{"compound": "Rb3OBr", "space_group": "Pnma", "method": "r2SCAN+rVV10 shifted to the HSE06 gap", "RI at 589 nm (along a)": 1.79, "refractive index n_b at 589 nm": 1.76, "real part of the refractive index for E ∥ c at 589 nm": 1.81}
{"compound": "CsGdHgS3", "space_group": "No. 63", "method": "r2SCAN+rVV10 shifted to the HSE06 gap", "RI at 589 nm (along a)": 2.41, "refractive index n_b at 589 nm": 2.30, "real part of the refractive index for E ∥ c at 589 nm": 2.53}
{"compound": "Cl8ORe2", "space_group": "No. 12", "method": "r2SCAN+rVV10 shifted to the HSE06 gap", "refractive index at 23° from [001] at a wavelength of 589 nm": 1.47, "refractive index at 589 nm for light polarized at 16° to a": 2.50, "refractive index n_b at 589 nm": 2.60}
{"compound": "C15H14Cl2N2O2", "space_group": "No. 2", "method": "r2SCAN+rVV10 shifted to the HSE06 gap", "refractive index at 589 nm for light polarized at 18° to a": 1.53, "589 nm refractive index along an indicatrix axis inclined at 38° to b": 1.89, "refractive index at 16° from [001] at a wavelength of 589 nm": 1.97}
{"compound": "Zn3TeO6", "space_group": "C2/c", "method": "r2SCAN shifted to the HSE06 gap", "refractive index at 589 nm for light polarized at 16° to a": 1.96, "refractive index at 13° from [001] at a wavelength of 589 nm": 1.96, "refractive index n_b at 589 nm": 1.98}
{"compound": "Br6Na2Nb", "space_group": "No. 148", "method": "r2SCAN+rVV10 shifted to the HSE06 gap", "n(E ⊥ c) at 589 nm": 1.85, "real part of the refractive index for E ∥ c at 589 nm": 1.70}
{"compound": "Rb4NaTl3Br8", "space_group": "R-3m", "method": "r2SCAN+rVV10 shifted to the HSE06 gap", "n(E ⊥ c) at 589 nm": 1.87, "real part of the refractive index for E ∥ c at 589 nm": 1.86}
{"compound": "Cd2GeS4", "space_group": "No. 121", "method": "r2SCAN+rVV10 shifted to the HSE06 gap", "n(E ⊥ c) at 589 nm": 2.41, "real part of the refractive index for E ∥ c at 589 nm": 2.34}
{"compound": "Na3RhF7", "space_group": "Cm", "method": "r2SCAN shifted to the HSE06 gap", "refractive index at 25° from [001] at a wavelength of 589 nm": 1.59, "refractive index n_b at 589 nm": 1.73, "refractive index at 589 nm for light polarized at 54° to a": 2.37}
{"compound": "AsClF3Tl", "space_group": "No. 2", "method": "r2SCAN shifted to the HSE06 gap", "refractive index at 589 nm for light polarized at 54° to a": 1.77, "589 nm refractive index along an indicatrix axis inclined at 41° to b": 1.86, "refractive index at 31° from [001] at a wavelength of 589 nm": 1.88}
{"compound": "EuN2O2Si2", "space_group": "No. 1", "method": "r2SCAN shifted to the HSE06 gap", "refractive index n along b* at 589 nm": 1.87, "refractive index at 589 nm for light polarized at 9° to a": 1.92, "refractive index at 589 nm nearly normal to the ab plane": 2.02}
{"compound": "IrSF", "space_group": "P3m1", "method": "r2SCAN+rVV10 shifted to the HSE06 gap", "n(E ⊥ c) at 589 nm": 3.41, "real part of the refractive index for E ∥ c at 589 nm": 2.40}
{"compound": "Sn2TeAt2", "space_group": "R-3m", "method": "r2SCAN shifted to the HSE06 gap+SOC", "n(E ⊥ c) at 589 nm": 5.48, "real part of the refractive index for E ∥ c at 589 nm": 5.12}
{"compound": "As6Ca5In2", "space_group": "No. 55", "method": "r2SCAN+rVV10 shifted to the HSE06 gap", "RI at 589 nm (along a)": 3.56, "refractive index n_b at 589 nm": 3.92, "real part of the refractive index for E ∥ c at 589 nm": 3.57}
{"compound": "ZnCoPuO6", "space_group": "P-31c", "method": "r2SCAN+U shifted to the HSE06 gap", "n(E ⊥ c) at 589 nm": 2.94, "real part of the refractive index for E ∥ c at 589 nm": 2.62}
{"compound": "O8TiV3", "space_group": "No. 1", "method": "r2SCAN+U shifted to the HSE06 gap", "refractive index at 589 nm for light polarized at 23° to a": 2.53, "refractive index at 28° from [001] at a wavelength of 589 nm": 2.61, "589 nm refractive index along an indicatrix axis inclined at 36° to b": 2.72}
{"compound": "C16H12Ag2N8", "space_group": "No. 2", "method": "r2SCAN+rVV10 shifted to the HSE06 gap", "refractive index at 30° from [001] at a wavelength of 589 nm": 1.59, "refractive index at 589 nm for light polarized at 58° to a": 1.95, "589 nm refractive index along an indicatrix axis inclined at 33° to b": 2.00}
{"compound": "NaVO(PO4)", "space_group": "P21/c", "method": "r2SCAN+U shifted to the HSE06 gap", "refractive index at 589 nm for light polarized almost perpendicular to the bc plane": 1.80, "refractive index n_b at 589 nm": 1.83, "refractive index at 4° from [001] at a wavelength of 589 nm": 2.09}
{"compound": "F8Sn2Th", "space_group": "No. 12", "method": "r2SCAN+rVV10 shifted to the HSE06 gap", "refractive index at 589 nm for light polarized at 33° to a": 1.80, "refractive index n_b at 589 nm": 1.83, "refractive index at 56° from [001] at a wavelength of 589 nm": 1.83}
{"compound": "CdO4V2", "space_group": "No. 88", "method": "r2SCAN+U shifted to the HSE06 gap", "n(E ⊥ c) at 589 nm": 2.17, "real part of the refractive index for E ∥ c at 589 nm": 2.27}
{"compound": "Na2ScCrF8", "space_group": "Cmmm", "method": "r2SCAN+U shifted to the HSE06 gap", "RI at 589 nm (along a)": 1.49, "refractive index n_b at 589 nm": 1.41, "real part of the refractive index for E ∥ c at 589 nm": 1.47}
{"compound": "LaNd3O6", "space_group": "R-3", "method": "r2SCAN shifted to the HSE06 gap", "n(E ⊥ c) at 589 nm": 1.98, "real part of the refractive index for E ∥ c at 589 nm": 1.99}
{"compound": "Li3O8Y3Zr", "space_group": "No. 21", "method": "r2SCAN shifted to the HSE06 gap", "RI at 589 nm (along a)": 1.87, "refractive index n_b at 589 nm": 1.87, "real part of the refractive index for E ∥ c at 589 nm": 1.88}
{"compound": "ordered Sr0.5Ca0.5CuH3", "space_group": "No. 15", "method": "r2SCAN shifted to the HSE06 gap", "refractive index n_b at 589 nm": 2.35, "refractive index at 589 nm for light polarized at 5° to a": 2.40, "refractive index at 589 nm nearly normal to the ab plane": 2.67}